Calculated properties

Hf5Co2Au (I4/mcm, #140), neutral Hf-on-Co antisite defect, calculated in a cell of 32 atoms
functional: r²SCAN
avg. 1NN radial relaxation around the defect (+ outward, − inward): 0.147 Å
greatest distance moved by any host atom: 0.365 Å

Zr4Ti7VMo4 (C2/m, #12), large pair separation
functional: HSE
remark: doubtful: the cells may differ in a second way, such as a distortion that only some of them made, so their differences needn't come from the stated change
N(E) within ~0.4 eV of E_F: 1.013 states/eV per atom

Ti2Ag (I4/mmm, #139)
functional: SG4
theoretical band-gap energy: 0.0 eV

yttrium(III) telluride (Y2Te3) (Fddd, #70)
functional: AM05
theoretical band-gap energy: 0.6 eV

SiGe (Pnnm), P substituting for Ge, 1 in 16
functional: r²SCAN
ΔE_sub: 0.6 eV

Hf3Zr3VBi2 (P31m, #157), neutral Zr-on-Bi antisite defect, 27-atom simulation cell, with respect to the elemental phases
functional: r²SCAN
E_form: 2.4 eV

PtAuGa2 (Pmc21, #26)
functional: r²SCAN
mean atomic volume: 17 Å³/atom

ordered In0.5Al0.5Sb (R3m, #160), (11-20) surface plane, 4.5 Å thick film
functional: GGA-PBEsol
ionisation energy: 5.0 eV